First-principles data

* ScIn3Ga2Al2O12 (space group R3): MACE-MPA-0+D3(BJ) (machine-learned potential) incompressibility 172 GPa